DFT results

amorphous Ga-Zn-O with Ga:Zn = 2:1, O atom (bonded to 1 Ga and 2 Zn at 1.82 to 1.92 Å), defect-free, quenched sample 4
functional: DFT (r2SCAN)
remark: such values missed their lab check; a learned potential made the glass; the sign means little, as η is near 1
C_Q(¹⁷O): 4.06 MHz
electric field gradient asymmetry parameter: 0.98

amorphous In2O3, O atom (bonded to 4 In; 3.35 Å from the defect) at an O vacancy with one H 3.8 Å away (charge -1; as H on metal; the missing O was bonded to 3 In; the metals nearest to the vacant site are In at 1.8 Å, In at 1.9 Å, In at 2.2 Å, In at 3.5 Å and In at 3.5 Å)
functional: HSE06 on r2SCAN geometries
remark: such values missed their lab check; a learned potential made the glass; it may ionize in a larger cell; metals trap two of the electrons, and in HSE06 such forms are almost never as stable as charge +1
C_Q(¹⁷O): 2.08 MHz

amorphous In-Ga-Zn-O (In:Ga:Zn = 1:4:1), O atom (bonded to 2 In and 1 Ga; 2.65 Å from the defect) at interstitial H (charge +1; as a hydroxyl; nearest metals Ga at 2.3 Å, In at 2.5 Å, In at 2.5 Å, Ga at 2.6 Å and Ga at 2.8 Å)
functional: LAK on r2SCAN geometries
remark: such values missed their lab check; a learned potential made the glass
C_Q(¹⁷O): 4.36 MHz

amorphous Ga-Zn-O with Ga:Zn = 1:1, O atom (bonded to 1 Ga and 2 Zn; 3.22 Å from the defect) at an O vacancy (charge 0; the missing O was bonded to 2 Ga and 1 Zn; nearest metals Ga at 1.2 Å, Ga at 1.7 Å, Zn at 2.7 Å, Ga at 3.1 Å and Zn at 3.3 Å)
functional: LAK on r2SCAN geometries
remark: such values missed their lab check; a learned potential made the glass
C_Q(¹⁷O): 4.37 MHz

amorphous In-Ga-Zn-O (In:Ga:Zn = 1:1:2), O atom (bonded to 2 In and 2 Zn; 3.21 Å from the defect) at interstitial H (charge +1; as a hydroxyl; nearest metals Ga at 2.5 Å, Zn at 2.6 Å, Ga at 2.7 Å, In at 2.7 Å and In at 2.8 Å)
functional: HSE06 on r2SCAN geometries
remark: such values missed their lab check; a learned potential made the glass; includes a lasting rearrangement of the glass
C_Q(¹⁷O): 1.29 MHz

amorphous In-Ga-Zn-O (In:Ga:Zn = 1:3:6), O atom (bonded to 1 In, 1 Ga and 1 Zn at 1.77 to 2.18 Å), defect-free, quenched sample 6
functional: HSE06 on r2SCAN geometries
remark: such values missed their lab check; a learned potential made the glass
C_Q(¹⁷O): 5.00 MHz

amorphous In-Ga-Zn-O (In:Ga:Zn = 5:1:3), O atom (bonded to 3 In and 1 Zn; 3.97 Å from the defect) at an O vacancy holding two H (charge 0; as two H on metals; the missing O was bonded to 2 In, 1 Ga and 1 Zn; nearest metals Zn at 2.1 Å, Ga at 2.1 Å, In at 2.2 Å, In at 2.3 Å and In at 3.4 Å)
functional: LAK on r2SCAN geometries
remark: such values missed their lab check; a learned potential made the glass
C_Q(¹⁷O): 1.93 MHz

amorphous In-Ga oxide (In:Ga = 1:5), O atom (bonded to 2 In and 1 Ga; 2.59 Å from the defect) at an O vacancy holding one H (charge -1; as H on metal; the missing O was bonded to 1 In and 2 Ga; nearest metals Ga at 1.3 Å, Ga at 2.0 Å, In at 2.2 Å, Ga at 3.5 Å and Ga at 3.6 Å)
functional: HSE06 on r2SCAN geometries
remark: such values missed their lab check; a learned potential made the glass; metals trap two of the electrons, and in HSE06 such forms are almost never as stable as charge +1
C_Q(¹⁷O): 5.35 MHz

amorphous Ga-Zn-O with Ga:Zn = 5:1, O atom (bonded to 3 Ga; 3.04 Å from the defect) at interstitial H (charge +1; as a hydroxyl; nearest metals Ga at 2.3 Å, Ga at 2.3 Å, Ga at 2.5 Å, Ga at 3.3 Å and Ga at 3.3 Å)
functional: DFT (r2SCAN)
remark: such values missed their lab check; a learned potential made the glass
C_Q(¹⁷O): 5.32 MHz
electric field gradient asymmetry parameter: 0.19

amorphous In-Zn-O with In:Zn = 1:2, O atom (bonded to 1 In and 2 Zn; 3.15 Å from the defect) at interstitial H (charge -1; as a hydroxyl; nearest metals Zn at 2.5 Å, Zn at 2.6 Å, Zn at 2.6 Å, In at 2.7 Å and In at 2.7 Å)
functional: LAK on r2SCAN geometries
remark: such values missed their lab check; a learned potential made the glass; it may ionize in a larger cell; metals trap two of the electrons, and in HSE06 such forms are almost never as stable as charge +1; includes a lasting rearrangement of the glass
C_Q(¹⁷O): 4.44 MHz

amorphous In-Ga-Zn oxide (In:Ga:Zn = 4:1:1), O atom (bonded to 4 In; 2.78 Å from the defect) at an O vacancy holding one H (charge +1; as H on metal; the missing O was bonded to 4 In; nearest metals In at 2.1 Å, In at 2.3 Å, In at 2.5 Å, In at 2.6 Å and Ga at 3.3 Å)
functional: DFT (r2SCAN)
remark: such values missed their lab check; a learned potential made the glass
C_Q(¹⁷O): 1.98 MHz
electric field gradient asymmetry parameter: 0.55

amorphous In-Ga-Zn-O (In:Ga:Zn = 1:1:4), O atom (bonded to 1 In and 2 Zn at 1.92 to 2.13 Å), defect-free, quenched sample 6
functional: DFT (r2SCAN)
remark: such values missed their lab check; a learned potential made the glass
C_Q(¹⁷O): 4.27 MHz
electric field gradient asymmetry parameter: 0.70

amorphous In-Ga-Zn-O (In:Ga:Zn = 2:1:3), O atom (bonded to 2 In and 1 Ga at 1.83 to 2.16 Å), defect-free, quenched sample 5
functional: HSE06 on r2SCAN geometries
remark: such values missed their lab check; a learned potential made the glass
C_Q(¹⁷O): 4.11 MHz

amorphous In-Ga-Zn oxide (In:Ga:Zn = 1:3:2), O atom (bonded to 1 In, 1 Ga and 1 Zn; 3.77 Å from the defect) at an O vacancy with one H 2.5 Å away (charge -1; as H on metal; the missing O was bonded to 2 In, 1 Ga and 1 Zn; the metals nearest to the vacant site are In at 1.8 Å, In at 1.9 Å, Ga at 2.3 Å, Zn at 2.5 Å and Zn at 3.7 Å)
functional: DFT (r2SCAN)
remark: such values missed their lab check; a learned potential made the glass; metals trap two of the electrons, and in HSE06 such forms are almost never as stable as charge +1
C_Q(¹⁷O): 5.31 MHz
electric field gradient asymmetry parameter: 0.31

amorphous In-Ga-O with In:Ga = 1:1, O atom (bonded to 2 In and 2 Ga; 3.35 Å from the defect) at an O vacancy holding one H (charge -1; as H on metal; the missing O was bonded to 2 In and 2 Ga; nearest metals Ga at 2.3 Å, In at 2.3 Å, Ga at 2.5 Å, In at 2.7 Å and Ga at 2.8 Å)
functional: DFT (r2SCAN)
remark: such values missed their lab check; a learned potential made the glass; it may ionize in a larger cell; metals trap two of the electrons, and in HSE06 such forms are almost never as stable as charge +1
C_Q(¹⁷O): -3.46 MHz
electric field gradient asymmetry parameter: 0.52

amorphous Ga-Zn oxide (Ga:Zn = 1:2), O atom (bonded to 1 Ga and 2 Zn; 2.82 Å from the defect) at an O vacancy (charge 0; the missing O was bonded to 1 Ga and 3 Zn; nearest metals Zn at 1.5 Å, Ga at 1.7 Å, Zn at 2.2 Å, Zn at 2.2 Å and Zn at 3.3 Å)
functional: HSE06 on r2SCAN geometries
remark: such values missed their lab check; a learned potential made the glass
C_Q(¹⁷O): 5.08 MHz

amorphous In-Ga-Zn-O (In:Ga:Zn = 10:1:1), O atom (bonded to 4 In; 2.99 Å from the defect) at interstitial H (charge -1; as H on metal; nearest metals Zn at 1.8 Å, In at 1.9 Å, In at 2.9 Å, In at 3.3 Å and In at 3.4 Å)
functional: HSE06 on r2SCAN geometries
remark: such values missed their lab check; a learned potential made the glass; the structure isn't a minimum in HSE06; usually not the lowest form at this charge
C_Q(¹⁷O): -3.08 MHz

amorphous In-Zn oxide (In:Zn = 1:5), O atom (bonded to 1 In and 3 Zn; 3.49 Å from the defect) at an O vacancy holding one H (charge +1; as H on metal; the missing O was bonded to 2 In and 2 Zn; nearest metals Zn at 2.0 Å, In at 2.2 Å, Zn at 2.3 Å, In at 2.4 Å and In at 2.8 Å)
functional: DFT (r2SCAN)
remark: such values missed their lab check; a learned potential made the glass
C_Q(¹⁷O): 3.16 MHz
electric field gradient asymmetry parameter: 0.50

amorphous In-Ga-Zn-O (In:Ga:Zn = 4:2:3), O atom (neighbours In at 2.09 Å (which has 6 O), In at 2.10 Å (5 O), In at 2.22 Å (5 O); 2.62 Å from the defect) at an O vacancy holding one H (charge -1; as H on metal; the missing O was bonded to 3 In and 1 Zn; nearest metals In at 2.0 Å, In at 2.0 Å, Zn at 2.3 Å, In at 2.7 Å and Zn at 3.2 Å)
functional: LAK on r2SCAN geometries
remark: such values missed their lab check; a learned potential made the glass; it may ionize in a larger cell; metals trap two of the electrons, and in HSE06 such forms are almost never as stable as charge +1; the sign means little, as η is near 1
C_Q(¹⁷O): 3.37 MHz
electric field gradient asymmetry parameter: 1

amorphous In-Ga-Zn-O (In:Ga:Zn = 3:1:1), O atom (bonded to 3 In; 2.82 Å from the defect) at interstitial H (charge -1; as H on metal; nearest metals In at 1.8 Å, In at 1.9 Å, In at 3.1 Å, In at 3.3 Å and Ga at 3.4 Å)
functional: DFT (r2SCAN)
remark: such values missed their lab check; a learned potential made the glass; usually not the lowest form at this charge
C_Q(¹⁷O): 4.90 MHz
electric field gradient asymmetry parameter: 0.25

amorphous In-Zn-O with In:Zn = 5:1, O atom (bonded to 3 In and 1 Zn; 2.98 Å from the defect) at an O vacancy with one H 2.8 Å away (charge -1; as H on metal; the missing O was bonded to 2 In and 1 Zn; the metals nearest to the vacant site are In at 1.8 Å, Zn at 1.9 Å, In at 2.5 Å, Zn at 2.7 Å and In at 3.6 Å)
functional: DFT (r2SCAN)
remark: such values missed their lab check; a learned potential made the glass; it may ionize in a larger cell; metals trap two of the electrons, and in HSE06 such forms are almost never as stable as charge +1
C_Q(¹⁷O): 3.69 MHz
electric field gradient asymmetry parameter: 0.37

amorphous In-Zn-O with In:Zn = 2:1, O atom (bonded to 4 In; 2.94 Å from the defect) at an O vacancy holding two H (charge 0; as two H on metals; the missing O was bonded to 1 In and 2 Zn; nearest metals Zn at 2.0 Å, In at 2.1 Å, Zn at 2.3 Å, In at 3.4 Å and In at 3.4 Å)
functional: LAK on r2SCAN geometries
remark: such values missed their lab check; a learned potential made the glass
C_Q(¹⁷O): 1.96 MHz

amorphous In-Ga-O with In:Ga = 2:1, O atom (bonded to 2 In and 1 Ga at 1.81 to 2.12 Å), defect-free, quenched sample 3
functional: DFT (r2SCAN)
remark: such values missed their lab check; a learned potential made the glass
C_Q(¹⁷O): 5.36 MHz
electric field gradient asymmetry parameter: 0.63

amorphous In-Ga-O with In:Ga = 3:1, O atom (bonded to 2 In and 1 Ga; 3.41 Å from the defect) at two interstitial H from a split H2 (charge 0; as one H on metal and a hydroxyl; the metals nearest to either H are In at 1.9 Å, In at 2.4 Å, Ga at 2.4 Å, In at 2.5 Å and In at 2.9 Å)
functional: HSE06 on r2SCAN geometries
remark: such values missed their lab check; a learned potential made the glass
C_Q(¹⁷O): 5.21 MHz